At the r²SCAN level, Cu2USr2S5 in C2/m, monoclinic (+3% strain along [001], no Poisson relaxation) shows a net moment of 0.20 μB/atom.